Computed values

CeOI2 (R3m)
functional: MS0
remark: doubtful: it includes the strain energy of another functional's geometry
formation energy: -2.17 eV atom⁻¹

MgCa (Pm-3m)
functional: DFT-r2SCAN
cell volume per atom: 31.4 Å³ per atom

CrTa2CN2 (I4/mmm)
functional: DFT-PBEsol
elastic tensor component C13: 156.0 GPa
elastic tensor component C33: 337.5 GPa
elastic tensor component C44: 92.41 GPa
largest local spin magnetic moment μ_spin: 1.692 μB
polycrystalline Poisson's ratio ν (Hill average): 0.292
longitudinal sound velocity vl (polycrystalline): 6.115 km/s

tetragonal TiIr
functional: RPA@PBEsol
remark: doubtful: it includes the strain energy of another functional's geometry
formation energy: -0.87 eV atom⁻¹